Calculated properties

Task: estimate the r2SCAN result for ruthenium at the coincidence-lattice interface between Mo(110) and bcc Ta(110) (most favourable solute site, one atom per 0.63 nm² of interface, 9:8 surface-cell matching, twisted by 19.5°, Ta lattice strained 1.1% and 1.1%) (remark: an idealized interface, with no sites tried inside the Ta; an atom of the conductor has entered the other material).
Answer: r_min(Ru–Ta) measured from the solute 2.60 Å, r_min(Ru–Mo) measured from the solute 2.68 Å, Ru solute charge from Bader analysis -1.33 e and V_Voronoi of the Ru solute 16.2 Å3